First-principles data

PBE0-D3(BJ)/SMD//B3LYP-D4 run on Hf-N bond breaking by aqueous H₃PO₄ etchant on surface-oxidized Hf nitride (surface cluster model Hf(OH)₃-NHHf(OH)₃), 3 added explicit waters, c(etchant) = 1 mol/L, via initial addition of the new group to the metal (remark: this method missed its lab check; no saddle was found, so a constrained structure stands in for it; includes the metal's uptake of water; the metal may hold too few waters; forms with a further bridge, which can be much lower, were left out) finished: Gibbs energy ΔG of the Hf–N bond-breaking transition state TS3 at 25 °C referenced to infinitely separated reactants = -150.0 kJ/mol
rev-vdW-DF2 run on α-cristobalite SiO2(101) with 4.9 single silanols per nm², band of the antisymmetric N-H stretch of NH2 bonded to Hf (one mode per cell) at the reacting site after the step O-HfBr3* + NH3 → O-HfBr2(NH2)* + HBr (earlier: HfBr4 binds at O-H and loses Br as HBr), 1.6 nm² cell (remark: such values missed their lab check in r2SCAN+rVV10; the product may have lower forms) finished: harm. freq. = 3461 cm^-1
PBEsol (partly with r²SCAN force constants) + T-matrix run on zinc-blende GeSi in F-43m, Fe on Ge's site, ordered model, charge -1, 1 unpaired electron (remark: not checked against measurements; leaves out scattering by the defect's spin or reorientation; rough, as its electronic state depends on the k-points; the real, disordered material conducts heat much less well) finished: lowest resonant phonon-scattering frequency, sharp or broad, from the scattering phase shifts = 1.5 THz
HSE06 on r²SCAN geometries run on Si-doped AlP (F-43m, 6.25% of P sites substituted, 1.5×10²¹ cm⁻³), periodic neutral impurities, r2SCAN lattice of the undoped host, spin-orbit coupling neglected (remark: not checked against measurements; its carriers are neither clearly free nor bound) finished: v/v0 of the valence band, unfolded, at the energy one hole per dopant would reach = 1.01, spectral weight remaining in the unfolded VB where the Fermi level would lie for one hole per dopant = 53 %, percentage of valence-band character on Si at the hole Fermi level for one hole per dopant = 19 %, replaced-atom fraction of the undoped host valence band at the level that one hole per dopant would reach = 5.2 %
r2SCAN meta-GGA run on wurtzite GaN in P63mc, Li on Ga's site next to Mn on Ga's site, charge -1, Cs symmetry, local vibrational mode: the 4th highest of 7, in a phonon gap (remark: its lab check passed, but had no case like this) finished: isotope shift Δω of the harmonic mode frequency for the ⁶Li defect relative to the ⁷Li defect = 8.2 cm^-1
DD-PBE0 on HSE06 geometries run on monoclinic zirconium(IV) oxide in P2₁/c, Sc_Zr-V_O pair, charge +2, spin 1/2, on the O site with 3 Zr at a mean 2.09 Å, about C1 symmetry, nucleus: Zr with 7 O at 2.03 to 2.27 Å, 2.22 Å from the atom with the most spin (remark: the sign means little, as η is near 1) finished: ⁹¹Zr quadrupole coupling constant CQ = 22.1 MHz
optB88-vdW//rev-vdW-DF2 run on reaction Ir(hfac)(CO)2(g) + 9/2 H2(g) + 3/2 O2(g) → Ir(s) + CF3CHO(g) + CO2(g) + 3 CO(g) + CH4(g) + H2O(g) + 3 HF(g), hfac: hexafluoroacetylacetonate (remark: this method missed its lab check, putting depositions too far uphill) finished: ΔE_elec of reaction = -6.32 eV, thermodynamic driving force as ΔG of reaction at 200 °C, each gas at 1 bar = -8.63 eV, thermodynamic driving force as ΔG of reaction at 300 °C, each gas at 1 bar = -9.20 eV, thermodynamic driving force as ΔG of reaction at 400 °C, each gas at 1 bar = -9.75 eV
TASK on r²SCAN+rVV10 geometries run on Pt(111)/wz-AlN(0001)/Pt(111) heterostructure under short-circuit conditions, 8 cation planes thick, fcc Pt strained to fit the film, abrupt single-domain model, with 1/3 N removed and 1/3 O added for each outermost cation at its top interface, polarized toward the top interface (remark: not checked against measurements; an electrode reconstructed; an electrode reconstructed in the reference capacitor) finished: change in conduction band offset at the top electrode relative to the stoichiometric interface = -0.90 eV
HSE06 hybrid DFT run on magnesium monoxide, point defect Zr_Mg, net charge: +1, unpaired electrons: 1 finished: nearest-neighbor Zr–O distance (2 O atoms) = 2.10 Å, stretching force constant between zirconium and each of its 2 nearest oxygen atoms = 6.7 eV/Å², Zr–O distance (3rd to 6th nearest O atoms) = 2.18 Å, radial force constant per pair for the 3rd to 6th shortest Zr–O distances = 7.1 eV/Å²
r²SCAN+rVV10 run on a shorted capacitor of wurtzite Ga0.67Sc0.33N (0001) between CoAl(110) electrodes, 8 cation planes thick, ordered alloy with zigzag chains of the rarer cation, CsCl-type CoAl strained to fit the film, abrupt single-domain model, at the interface that the polarization points away from (remark: not checked against measurements; the electrode is strained by up to 6.6%) finished: interfacial Sc–Co contact density (Sc in the film, Co in the electrode) = 7.0 per nm², length of the shortest contact between scandium in the film and cobalt in the electrode = 2.62 Å, mean separation of film Sc and electrode Co atoms in contact across the interface = 3.01 Å, interfacial Ga–Co contact density (Ga in the film, Co in the electrode) = 4.7 per nm², length of the shortest contact between gallium in the film and cobalt in the electrode = 2.65 Å, mean separation of film Ga and electrode Co atoms in contact across the interface = 2.74 Å
PBEsol ΔSCF on r²SCAN+rVV10 geometries run on AlN(101̄0) with one OH on each surface Al atom and one H on each surface N atom, C atom (in C2H6In; bonded to 3 H and In; one of 2 alike) of the adsorbed product of the step O-H* + InMe3 → O-InMe2* + CH4, adsorbed at a surface density of 1.08 × 10¹⁴ per cm² (remark: its lab check passed, but had no case like this; the surface is metastable, as it has a lower form; the product may have lower forms) finished: C 1s binding energy (referenced to the vacuum level of the adsorbate-free surface, calibrated to one measured line) = 288.60 eV
r²SCAN+rVV10 on rescaled r²SCAN geometries run on cubic platinum in Fm3̄m, S trapped at a vacancy, vacancy creation plus S insertion beside 8 Pt, H₂S dissociating to supply S and give off H₂ (remark: not checked against measurements; run without spin, though r2SCAN would give the crystal moments) finished: E_sol (no ZPE) = 1.23 eV, energy of dissolution (r2SCAN ZPVE included) = 1.13 eV
PBEsol on HSE06 geometries run on β-Ga2O3 in C2/m, N on O's site next to S on O's site, charge 0, spin 1/2, on the O site with 3 Ga at a mean 1.91 Å and the O site with 3 Ga at a mean 1.87 Å, about C1 symmetry, nucleus: Ga with 2 O at 1.82 to 1.84 Å, 1 N at 1.86 Å and 1 S at 2.19 Å, 1.86 Å from the atom with the most spin (remark: this charge is never the stable one; the isotropic part lacks core polarization) finished: ⁶⁹Ga isotropic hyperfine coupling = -116 MHz, ⁶⁹Ga anisotropic hyperfine parameter b (A∥ = a + 2b) = 2.41 MHz
G0W0@ωB97X-D3(BJ)//ωB97X-D3(BJ) run on gaseous Ni(vtms)(CO)2, name: dicarbonyl(vinyltrimethylsilane)nickel (remark: not checked against measurements) finished: ionisation energy of occupied level 7, counted from the highest, degenerate levels grouped = 10.9 eV, ionisation energy of occupied level 8, counted from the highest, degenerate levels grouped = 11.1 eV, ionisation energy of occupied level 9, counted from the highest, degenerate levels grouped = 13.7 eV, ionisation energy of occupied level 10, counted from the highest, degenerate levels grouped = 14.3 eV, ionisation energy of occupied level 11, counted from the highest, degenerate levels grouped = 14.6 eV, ionisation energy of occupied level 12, counted from the highest, degenerate levels grouped = 14.8 eV
LAK on r²SCAN geometries run on amorphous In-Ga-Zn oxide (In:Ga:Zn = 4:1:1), O atom (bonded to 3 In and 1 Ga; 3.39 Å from the defect) at interstitial H (charge +1; as a hydroxyl; nearest metals Ga at 2.3 Å, Ga at 2.6 Å, In at 2.7 Å, Zn at 3.2 Å and In at 3.2 Å) (remark: such values missed their lab check; a learned potential made the glass) finished: ¹⁷O quadrupole coupling C_Q (eQV_zz/h) = -2.02 MHz
DFT (PBEsol) run on cubic nickel monoaluminide in Pm3̄m, randomly placed Si atoms on Al sites, defect-to-lattice-site ratio 11.8:100, corresponding to 24% of the aluminum positions finished: typical spacing from one silicon atom to the closest other silicon atom = 2.94 Å, typical nearest-neighbor distance from Si to Al = 2.81 Å, typical nearest-neighbor distance from Si to Ni = 2.36 Å, typical spacing from one aluminum atom to the closest other aluminum atom = 2.80 Å, typical nearest-neighbor distance from Al to Ni = 2.45 Å, typical spacing from one nickel atom to the closest other nickel atom = 2.73 Å
DD-r²SCAN run on monoclinic indium gallium zinc oxide in P2/m, N_O-V_Zn pair, cation-ordered cell, O site with 2 Ga + 2 Zn neighbours and average bond length 1.99 Å, M = 2 μB at charge +1, M = 1 μB at charge 0 (remark: one charge is never the lowest (negative U)) finished: charge-state transition level (+/0) referenced to the VBM = 2.96 eV, charge-state transition level (+/0) under the CBM = 1.13 eV
r²SCAN+rVV10 run on initially bare tetragonal SrTiO3(001), TiO2-ended, after replacing 2.5 O per nm² by S, surface unit cell of 1.21 nm² (remark: a rebuilt layer, which a real surface needn't reach) finished: VBM of the upper half of the slab vs. vacuum = -6.17 eV, conduction band minimum of the slab's upper half relative to vacuum = -3.73 eV
r2SCAN meta-GGA run on Zr solute in the Σ19 (331)/[11̄0] symmetrical tilt grain boundary of fcc Cu, 1.11 nm² per solute atom (remark: only its sign was checked against measurements) finished: Rice-Wang change in work of separation per solute atom, solute left in its as-cleaved position (negative if embrittling) = 0.57 eV, change in work of separation per unit area (solute left in its as-cleaved position) = 0.08 J/m2
HISS run on ZrSiO4 in I41/amd, N on O's site, net spin 0 μB at charge +1 and 1 μB at charge 0 (remark: one charge is never the lowest (negative U); the same atoms are lower as another defect; a lower electronic state was found; the carrier changes its orbital on the way; one vibration describes it poorly; from an extrapolated curve; such barriers missed their lab check, and real ones can be far lower) finished: classical activation energy for electron capture at charge +1, from the CC diagram = 0.00 eV
r2SCAN meta-GGA run on amorphous In-Ga-Zn oxide (In:Ga:Zn = 1:3:2), O atom (bonded to 1 In and 2 Ga at 1.85 to 2.17 Å), defect-free, quenched sample 6 (remark: such values missed their lab check; a learned potential made the glass) finished: ¹⁷O quadrupole coupling C_Q (eQV_zz/h) = 4.89 MHz, ηQ = 0.88
TASK run on V_O carrying 2 extra H atoms near the Al₂O₃/GaN(0001) heterointerface, Al₂O₃/GaN interface #1 (Ga-polar, (0001)), 0.8 Å on the amorphous Al₂O₃ side (remark: one site in one model; one charge is only metastable; the same calculation in HSE06 missed its lab check) finished: ε(+2/+1) − E_VBM, GaN = 3.58 eV, ε(+1/0) − E_VBM, GaN = -0.10 eV
r2SCAN meta-GGA run on amorphous In-Zn-O with In:Zn = 5:1, O atom (bonded to 3 In and 1 Zn; 3.95 Å from the defect) at an O vacancy holding one H (charge -1; as H on metal; the missing O was bonded to 4 In; nearest metals In at 1.9 Å, In at 2.0 Å, In at 2.3 Å, In at 2.9 Å and Zn at 3.7 Å) (remark: such values missed their lab check; a learned potential made the glass; it may ionize in a larger cell; metals trap two of the electrons, and in HSE06 such forms are almost never as stable as charge +1) finished: ¹⁷O quadrupole coupling C_Q (eQV_zz/h) = 1.90 MHz, ηQ = 0.52
HISS run on substitutional Cl at the O site in a-InGaZnO with In:Ga:Zn = 3:2:1, at EF = E_CBM, against ½Cl₂ and ½O₂ (remark: a learned potential made the glass; not checked against measurements) finished: standard deviation of the formation energy over sites, charge state +1 = 0.64 eV
PBEsol on HSE06 geometries run on zinc-blende boron nitride, Be_B-Hᵢ pair, charge -1, spin 1/2, about C3v symmetry, nucleus: N with 3 B at 1.51 to 1.54 Å and 1 Be at 1.68 Å, 1.84 Å from the atom with the most spin, mean of 3 alike (remark: this charge is never the stable one) finished: a_iso(¹⁴N) = 23.9 MHz, axial part b of the ¹⁴N hyperfine interaction (A∥ = a_iso + 2b) = 3.10 MHz, e²Qq/h (¹⁴N) = -1.72 MHz, Voronoi spin population of the atom = 0.057 electrons
HSE06 ΔSCF run on Al₂O₃/4H-SiC(0001), O atom (bonded to 1 Si at 1.67 Å and 1 Al at 1.77 Å with an angle of 127°; 2.3 Å from the defect's centre; 0.9 Å into the amorphous Al2O3 from the interface at the Si face (0001) of 4H-SiC) at an O vacancy (charge +2; 2.9 Å into the amorphous Al2O3 from the interface at the Si face (0001) of 4H-SiC) in a stack (remark: atoms' shifts narrowly missed their lab check; one small model of the interface; includes a wider rearrangement of the stack; atoms move off their sites) finished: O 1s binding energy shift relative to the average inside the defect-free amorphous Al₂O₃ = -0.53 eV
r2SCAN meta-GGA run on amorphous Ga-Zn-O with Ga:Zn = 1:5, Zn atom (bonded to 4 O; 3.03 Å from the defect) at interstitial H (charge +1; as a hydroxyl; nearest metals Ga at 2.5 Å, Zn at 2.6 Å, Zn at 2.9 Å, Zn at 2.9 Å and Zn at 3.0 Å) (remark: such values missed their lab check; a learned potential made the glass) finished: C_Q(⁶⁷Zn) = 24.2 MHz, ηQ = 0.58
RPBE on rescaled r²SCAN geometries run on one additional N atom incorporated in an amorphous Ru₇₀Ta₃₀ matrix, average over simulation cells, zero-point energy not included (remark: not checked against measurements; the glass itself settled at a site, which makes this unsure; a most stable site has a host atom moved to another place, and a lower one may have been missed; for H in metallic glasses such barriers are mostly above the measured ones; a learned potential made the glass) finished: activation energy for diffusion = 1.57 eV
HSE06 on r²SCAN geometries run on amorphous In-Ga-O with In:Ga = 1:1, In atom (bonded to 5 O; 3.41 Å from the defect) at an O vacancy holding one H (charge -1; as H on metal; the missing O was bonded to 2 In and 1 Ga; nearest metals Ga at 1.9 Å, In at 2.3 Å, In at 2.5 Å, In at 3.6 Å and Ga at 3.7 Å) (remark: such values missed their lab check, which had only other elements; a learned potential made the glass; it may ionize in a larger cell; metals trap two of the electrons, and in HSE06 such forms are almost never as stable as charge +1; the sign means little, as η is near 1) finished: indium-115 quadrupolar coupling C_Q = -107 MHz
PBE0-D3(BJ)//ωB97X-D3(BJ) run on homogeneous gas reaction Ta(CH₃)₃Cl₂ + GeH₂ → Ta(GeH₂Cl)(CH₃)₃Cl (bond insertion) (remark: the same calculation in ωB97M-V missed its lab check on transition metals' reaction enthalpies; the bond is only partly broken in the product) finished: H(products) − H(reactants) at 298 K = -112.5 kJ/mol
one-shot HSE06 on r²SCAN+rVV10 orbitals and geometries run on slab model of the orthorhombic Pca21 ZrO₂ (100) surface (free-standing, 6 cation layers), polar axis c, 1×2 cell, bare, 1 Nb for Zr and 1 N for O per 51 Å² cell, dopants in the second cation layer (remark: not checked against measurements; the k-mesh can miss a band edge) finished: vacuum level on the side nearer the dopants minus the valence band edge energy = 8.11 eV, energy from the valence band maximum to the vacuum level at the far face = 8.26 eV, electron affinity Eea of the film face nearer the dopant atoms = 3.30 eV, E_vac − E_CBM at the far surface = 3.45 eV, calculated energy gap (counting any surface states) = 4.8 eV
r²SCAN on HSE06 geometries run on ordered Hf₀.₅Zr₀.₅O₂ in Pc, Ta_Hf-V_O pair, polar orthorhombic phase, Hf and Zr in alternate (001) planes, charge 0, spin 1/2, on the O site with 2 Hf and 2 Zr at a mean 2.19 Å, about C1 symmetry, nucleus: Zr with 6 O at 2.07 to 2.21 Å, 3.32 Å from the atom with the most spin (remark: hardly checked against measurements for such a metal; the isotropic part lacks core polarization; in a test radical the isotropic part was over 25% off the all-electron value) finished: axial hyperfine parameter b of ⁹¹Zr (defined by A∥ = a + 2b) = -1.68 MHz